{"formula": "intermetallic MoPt3", "sg": "Pmmm", "xc": "DFT (LDA)", "remark": "doubtful: it includes the strain energy of another functional's geometry", "energy relative to the Pmmn structure [meV/atom]": 26.41}
{"formula": "Y3CoGaS7 (yttrium cobalt gallium sulfide)", "sg": "P63", "case": "ferromagnetic (0001) planes stacked antiferromagnetically", "xc": "DFT-HSE06", "theoretical band gap [eV]": 1.64}